Calculated properties

vacant oxygen site near the boundary between amorphous Al$_{2}$O$_{3}$ and the ($\bar{2}$01) face of β-phase Ga$_{2}$O$_{3}$, 3-coordinated site (all Al) in amorphous Al$_{2}$O$_{3}$, 3.1 Å away from interface 1
functional: r2SCAN
remark: one site in one model; shallow levels aren't counted; a lower structure may be missing
stable charge across the gap of β-Ga2O3: 2 e

aluminium nitride, vacancy-H pair (V$_{\mathrm{N}}$–H$_{\mathrm{i}}$), charge -1, C1 but nearly Cs symmetry, local vibrational mode: the highest of 3
functional: PBEsol at r2SCAN's lattice
harmonic frequency: 2055 1/cm

the reaction SiHI2* → SiI2* + H* on Ru/Si-terminated CsCl-type RuSi(110) precovered with 14.4 F per nm², 0.97 nm² cell
functional: harmonic transition-state theory on RPBE//rev-vdW-DF2
remark: the surface itself rearranges; the layer rearranges into a lower form than its reference; an adsorbed state may be short-lived; the layer has a lower arrangement that the search missed; the search may have missed a lower arrangement of the layer; may include a further rebuilding of the surface; the layer is metastable; only an estimate, as no saddle converged; may be too fast, as any rise to the separated fragments isn't counted
log10 of the backward rate constant in site⁻¹ s⁻¹ at 300 °C and unit coverages: 6.1

amorphous In-Ga-O with In:Ga = 1:2, O atom (bonded to 2 In and 1 Ga; 2.36 Å from the defect) at an O vacancy (charge +2; the missing O was bonded to 2 In and 1 Ga; nearest metals Ga at 2.0 Å, In at 2.1 Å, In at 2.5 Å, In at 3.0 Å and In at 3.2 Å)
functional: r2SCAN
remark: such values missed their lab check; a learned potential made the glass
¹⁷O NMR quadrupolar coupling parameter C_Q: 5.74 MHz
EFG asymmetry parameter η: 0.25

Mo diffusion along the coincidence interface of Ir(111) with Si-terminated 3C-SiC(111), matched at 4:3 surface cells, rotated by 30°, SiC strained by 1.9% and 1.9%
functional: RPBE
remark: the same calculation in r2SCAN missed its lab check; an idealized interface
Arrhenius activation energy for diffusion along [$\bar{1}$01], including any point-defect formation term: 3.96 eV
Arrhenius activation energy for diffusion along [1$\bar{2}$1], including any point-defect formation term: 3.96 eV
activation energy in the easiest direction minus the bulk value: -0.42 eV
ΔQ + E$_{seg}$ for the direction of lowest activation energy, with ΔQ = Q$_{gb}$ − Q$_{bulk}$: -0.47 eV

2H-molybdenum(IV) selenide, C substituting for Mo (CMo), dopant-favourable growth limit, (Δμ_C, Δμ_Mo) = (0, -2.27) eV with respect to the elements
functional: r2SCAN+rVV10 with HSE06 band edges
remark: the defect may not keep this charge in a larger cell; an unsure finite-size correction; not checked against measurements
formation energy (charge -4, Fermi level at VBM): 10.57 eV

Si on Hf's site near the interface of monoclinic HfO2(001) on amorphous SiO2, 0.4 Å into the monoclinic HfO2 from interface 2, at a site bonded to 7 O, Fermi level at the VBM of monoclinic HfO2, against Si and hcp Hf
functional: r2SCAN
remark: one site in one model; includes a wider rearrangement of the stack; not checked against measurements
formation energy of the defect with charge q = +1: 2.57 eV
formation energy of the defect with charge q = -1: 7.60 eV

shorted Hf$_{0.5}$Zr$_{0.5}$O$_{2}$-based FeCAP (Pca21 phase, (001) orientation) with Ni(001) electrodes, 10-cation-layer film, cation-ordered, fcc Ni electrodes strained to the film's lattice, monodomain, sharp interfaces, polarization referenced to the cubic fluorite phase
functional: RPBE on r2SCAN+rVV10 geometries
remark: the same calculation in r2SCAN+rVV10 missed its lab check; includes any change in the interface's bonding
electron barrier change ΔΦ$_{n}$ upon polarization switching (away from the electrode minus toward it): -0.47 eV

gas-phase protonolysis SiCl$_{2}$(CH$_{3}$)(N(CH$_{3}$)$_{2}$) + HCl → SiCl$_{3}$N(CH$_{3}$)$_{2}$ + CH$_{4}$
functional: ωB97X-D3(BJ)
interatomic distance R(Si-Cl) of the newly created bond in the first product: 2.04 Å
Mayer bond order of the new Si-Cl bond in the first product: 1.20
Hirshfeld charge of Si in the first product: 0.38 e
length of the new hydrogen–carbon bond in the second reaction product: 1.10 Å
H-C Mayer BO (bond formed, product 2): 1.00

gaseous Ni(NMe2), name: (dimethylamido)nickel
functional: binary-encounter-Bethe (BEB) theory on G0W0 levels//ωB97X-D3(BJ)
remark: not checked against measurements
total electron-impact ionization cross section at 50 eV: 12.9 Å²
total electron-impact ionization cross section at 70 eV: 13.8 Å²
total electron-impact ionization cross section at 100 eV: 13.8 Å²
total electron-impact ionization cross section at 200 eV: 11.7 Å²
total electron-impact ionization cross section at 500 eV: 7.45 Å²
total electron-impact ionization cross section at 1000 eV: 4.71 Å²

bare Ru(0001) surface, band of the rock of CH3 bonded to Al (2 modes per cell) at the reacting site before the step AlMe2* → AlMe* + Me* (earlier: AlMe3 monomer dissociates at its bond to Me), in-plane cell area of 1.0 nm²
functional: r2SCAN+rVV10
remark: not checked against measurements; one Me had left the Al atom beforehand, which the equation doesn't show; other bonds also changed, which the equation doesn't show
I$_{IR}$ per cell (E ⊥ surface): 0.0 km/mol

monoclinic gallia, vanadium substituting for Ga, at the Ga site with 4 O neighbors (average distance 1.84 Å), spin moment 0 μB in the +2 charge state and 1 μB in the +1 charge state, with the +1 charge state in a metastable structure
functional: r2SCAN
total mass-weighted distortion ΔQ (+2/+1): 1.99 amu^½ Å
largest atom displacement on changing charge state, +2/+1: 0.15 Å

quartz-type germanium oxide, F-Y pair (FO–YGe), charge +1, spin 1/2, about C1 symmetry, nucleus: Ge with 4 O at 1.73 to 1.80 Å, 1.8 Å from the atom with the most spin
functional: PBEsol on HSE06 geometries
remark: the isotropic part lacks core polarization
isotropic hyperfine coupling A$_{iso}$ of the ⁷³Ge nucleus: 20.7 MHz
uniaxial part (A∥ − A$_{iso}$)/2 of the Ge-73 hyperfine tensor: 0.32 MHz

bare Rh(111) surface, band of the C-H stretch of CH3 bonded to N (the lower in wavenumber of 2 such; 2 modes per cell) at the reacting site before the step NMe2* + H* → HNMe2 (earlier: HNMe2 dissociates at a bond to H), in-plane cell area of 1.0 nm²
functional: r2SCAN+rVV10
remark: such values missed their lab check in r2SCAN+rVV10
harmonic freq. (intensity-weighted avg.): 2833 1/cm
anharmonic frequency (Morse estimate): 2690 1/cm
ω$_{harm}$ (D in place of H): 2056 1/cm

hydroxylated m-HfO$_{2}$($\bar{1}$11) slab with 2.3 singly coordinated and 2.3 bridge-bonded OH groups per nm² of surface, surface Hf atom (bonded to 6 O, and to N of the adsorbate; 1.8 Å below the adsorbate-free surface's top heavy atom) beside the adsorbed product of the step O-Zr(C5H5)(NMe2)2* + H2O → O-Zr(C5H5)(NMe2)(OH)* + HNMe2 (earlier: ZrCp(NMe2)3 binds at O-H and loses NMe2 as HNMe2), adsorption density 0.76 nm⁻²
functional: r2SCAN ΔSCF on r2SCAN+rVV10 geometries
remark: its lab check passed, but had no case like this; the product may have lower forms; less sure for a transition metal in a compound
hafnium 4f7/2 core-electron binding energy shift (ΔCEBE) from the same level in the substrate: 0.02 eV
Hf 4f7/2 CLS in the initial-state approximation, relative to the substrate peak: 0.04 eV
Hf 4f7/2 core-level shift from the substrate line (final-state part only): -0.02 eV

H interstitial defect in amorphous SnO$_{2}$
functional: DD-PBE0
remark: a learned potential made the glass; not checked against measurements; leaves out levels buried in the valence band; some of its traps are shallow in r2SCAN, and may ionise in a larger cell
spread (standard deviation) across sites of the occupied Kohn–Sham defect state for a hydroxyl next to two trapped electrons, charge state -1: 0.52 eV